First-principles data

clean hexagonal La2O3(0001), F atom (bonded to 3 La of the surface; F-surface La 2.45 to 2.60 Å; one of 2 alike) of reacted NF3 (split into NO (with O from the slab, on La and O) and 3 × F (on La)), adsorbate coverage of 0.83 per nm² | r²SCAN ΔSCF on r²SCAN+rVV10 geometries (remark: not checked against measurements; other products may be lower) | F 1s BE shift, initial-state part (reference: F bonded to N in gas-phase NF3): -4.74 eV